tetragonal TiPbO2Se (P4mm) was studied in AM05, where its hole conductivity effective mass (directional harmonic mean) equals 0.561 m₀.